Calculated properties

DFT-r2SCAN run on In5AlN5As (P1), neutral In vacancy (site 3 of 5), 24-atom cell, from the pure elements (remark: doubtful: a missing or small moment may come from starting with too little spin, or none) finished: formation energy = 5.14 eV
DFT-r2SCAN run on Au₂Cu₂SnSb (I4mm, #107), neutral point defect Sn_Sb, 30-atom simulation cell, with respect to the elemental phases finished: formation energy = -0.17 eV
DFT-HSE06 run on LaSc₂Ni (P4/mmm, #123), (110) facet, 11.4 Å slab finished: theoretical band gap = 0.00 eV
DFT-r2SCAN run on Mg₇AlPt₄ (C2/m, #12), two dopants in close proximity finished: shortest distance between the two Al atoms = 2.997 Å
DFT-PBEsol run on Ti₂Pd₂Ag (P4/mbm, #127), (100) facet, 3.7 Å slab finished: surface energy = 1.82 J/m²
MS0 run on Ti₄O₅ (I4/m, #87), (001) facet, 8.3 Å slab finished: density of states within about 0.2 eV of the Fermi level = 0.347 states/eV per atom
DFT-r2SCAN run on Ta4W2Mo3 (P-3m1), Cr substituting for Mo (8-fold site), 1 in 12 finished: lattice constant a = 4.530 Å, lattice constant c = 8.354 Å, mean distance from the doped site to its 8 nearest neighbours = 2.743 Å, change in volume per atom = -0.583 %
DFT-r2SCAN run on Ga₂B₃N₃As₂ (Cm, #8), point defect Ge_As (3-fold site), x_Ge = 25% finished: lattice constant a = 10.51 Å, lattice constant b = 3.008 Å, lattice constant c = 7.762 Å, mean distance from the doped site to its 3 nearest neighbours = 2.031 Å, change in volume per atom = -0.491 %